Within r2SCAN, CsRb3Au4O4 (space group Imm2) is found to have a volume of 24.9 A^3/atom.
Ni substituting for Pd in HfPdCu (space group P4/nmm) (1 in 8) was studied in r2SCAN+rVV10, where its ΔE_sub equals 0.70 eV.
The (10-10) surface of ScAu5 (space group P-62m) (4.3 Å film) was studied in HSE06 (remark: doubtful: it includes the strain energy of another functional's geometry), where its surface energy per unit area equals 1.09 J/m2.
A (10-10)-oriented surface of AuIn (space group No. 194) (3.7 Å film) was studied in HISS+SOC (remark: doubtful: it includes the strain energy of another functional's geometry), where its surface energy per unit area equals 0.68 J/m2.
Bi2Sb4Se9 (space group No. 2) was studied in HSE06+D3, where its mixing enthalpy with respect to R-3m Bi2Se3 and R-3m Sb2Se3 equals -2.901 meV atom⁻¹.
Within r2SCAN, a (0001)-oriented surface of Ba6Sr8Ni (space group No. 148) (13.9 Å film) is found to have a vacuum work function of 2.47 eV.
Within SOGGA, AuCu7Sn8 (space group No. 10) is found to have a density of states within about 0.4 eV of the Fermi energy of 0.336 states/eV per atom.
Within HSE06, Te substituting for Br in NaIBr2 (space group P63/mmc) (1 in 16) is found to have a calculated largest gap near EF of 1.284 eV, a calculated occupied-unoccupied gap of 0.000 eV, a net magnetic moment of the simulation cell (spin only) of 1 μ_B and a largest on-site spin moment of 0.452 μ_B.